[HSE] Ag3I6Rb in Cmmm, P = 1.5 GPa: theoretical energy gap = 0.00 eV
[r²SCAN] AsPbPd5 in P4/mmm, (001) in-plane biaxial strain of -2.4%, no out-of-plane cell relaxation: theoretical energy gap = 0.00 eV